According to transition-state theory on HSE06-D3(BJ)//r²SCAN+rVV10, the reaction O-H* + ReF6 → O-ReF5* + HF (first ligand exchange) on hydroxylated α-cristobalite SiO2(101) with 4.9 single silanols per nm² (1.63 nm² surface cell) (remark: r2SCAN+rVV10 missed its lab check on barriers) has a common logarithm of the barrier-crossing frequency per free site, in s⁻¹, from the gas at 1 Torr and 100 °C of -4.2, a common logarithm of the barrier-crossing frequency per free site, in s⁻¹, from the gas at 1 Torr and 200 °C of -3.4, a common logarithm of the barrier-crossing frequency per free site, in s⁻¹, from the gas at 1 Torr and 300 °C of -2.8, a common logarithm of the barrier-crossing frequency per free site, in s⁻¹, from the gas at 1 Torr and 400 °C of -2.4, a log k (base 10, s⁻¹) referenced to the adsorbed state, T = 100 °C of 2.9 and a log k (base 10, s⁻¹) referenced to the adsorbed state, T = 200 °C of 4.5.